Simulation summary

- Na2Bi2S3Te [Cm], (010) surface, 10.4 Å film: RPBE EA 3.62 eV
- PtS2 [P-3m1], free-standing 2D crystal, 1-layer slab: PBE+D3(BJ) EA 4.52 eV
- MgCdZnO3 [P3m1], (11-20) surface, 7.7 Å film: GGA-PBEsol EA 4.29 eV
- PVO4 [I-4], (1 0 0)-oriented surface, 5.2 Å thick film: WC EA 4.97 eV
- ordered CdSe0.5Te0.5 [P3m1], (11-20)-oriented surface, 4.5 Å thick film: PBE+D3 EA 3.59 eV
- ordered Ga0.4In0.6As [R3m], (11-20)-oriented surface, 6.3 Å thick film: r²SCAN EA 4.50 eV
- α-quartz SiO2 [P3221], (0001) surface, 9.1 Å film: r2SCAN+D4 EA 4.29 eV; vs experiment: SiO2 (amorphous): electron affinity 0.9 eV (298 K)
- anatase TiO2 [I41/amd], (110) surface, 4.0 Å film: RPBE EA 3.93 eV; vs experiment: TiO2 (anatase, I41/amd): electron affinity 4.1 eV (conduction band minimum relative to vacuum)
- rutile-type CaBr2 [P4_2/mnm], (0 0 1)-oriented surface, 8.8 Å thick film: GGA-PBEsol EA 1.74 eV
- LiAgSe [P21], (100) surface, 12.3 Å film: GGA-PBE EA 3.58 eV
- SnGe2O6 [C2/c], (0 0 1)-oriented surface, 7.9 Å thick film: HSE06@PBE EA 5.87 eV
- Sr2CuO3 [Immm], (0 1 0)-oriented surface, 7.8 Å thick film: GGA-PBE EA 2.84 eV
- BaCaBi2S4F2, free-standing 2D crystal: GGA-PBEsol EA 4.38 eV
- AgInS2 [Pna21], (010) surface, 16.3 Å film: r²SCAN EA 4.70 eV
- Li2SnN2 [P-3m1], (10-11)-oriented surface, 5.1 Å thick film: PBE0@PBE EA 2.27 eV
- MgSnO2 [P2_1/m], (0 1 0)-oriented surface, 3.5 Å thick film: r²SCAN EA 2.73 eV
- GaSe, Te_{Se} in a sheet, on 1 of 18 sublattice sites: r²SCAN (remark: doubtful) EA 3.64 eV
- InAl2P3 [P3m1], (11-20)-oriented surface, 8.0 Å thick film: r²SCAN EA 4.07 eV
- BaAg2S2 [P-3m1], (11-20)-oriented surface, 8.8 Å thick film: PBE+D3 EA 2.67 eV
- Tl2O [R-3m], sheet, 2 layers: r2SCAN+D4 EA 3.78 eV
- Ta2O5 [Cmmm], (0 1 0)-oriented surface, 19.3 Å thick film: DFT-LDA EA 5.05 eV; vs experiment: Ta2O5 (phase not stated): electron affinity 3.2 eV
- Hg2SeTe [P3m1], (11-20) surface, 9.1 Å film: GGA-PBE EA 4.57 eV
- Bi2Se3 [Pnma], (0 0 1)-oriented surface, 11.4 Å thick film: MS2 EA 4.30 eV
- Sb2STe2 [R3m], free-standing 2D crystal, 2 monolayers: DFT-LDA (remark: doubtful) EA 4.24 eV